tetragonal InGaAs2 (112) [zincblende (110)] contacted by orthorhombic PdSi (101)
functional: r²SCAN+rVV10 with HSE06 band edges
remark: this method failed a lab check: a barrier's change between two metals on one substrate
n-type barrier height: 0.13 eV
p-type barrier height: 0.43 eV

PdIn on InGaAs2(110)
functional: r²SCAN with HSE06 band edges
remark: this method failed a lab check: a barrier's change between two contacts on one III–V crystal; this method failed a lab check: a barrier's change between two nitrides or other such compounds on Si or Ge
n-type barrier height: 0.05 eV
p-type barrier height: 0.47 eV

tetragonal PbTiO3 (210) contacted by cubic ErSb (100)
functional: r²SCAN+rVV10 with HSE06 band edges
remark: this method failed a lab check: a barrier's change between two metals on one substrate; 4f levels left out
n-type barrier height: 0.26 eV
p-type barrier height: 2.60 eV

VSn2/AlGaN2 (0001) stack
functional: r²SCAN with HSE06 band edges
remark: this method failed its lab check
n-type barrier height: 0.48 eV
p-type barrier height: 3.71 eV